Computed values

crystal	space group	system	method	volume [Å3/atom]
InAg$_{4}$Mg$_{3}$	R$\bar{3}$m, no. 166	-	r2SCAN meta-GGA	18.3
ordered Sn$_{0.5}$Ge$_{0.5}$N	I$\bar{4}$2d, no. 122	16 GPa	r2SCAN meta-GGA	12.8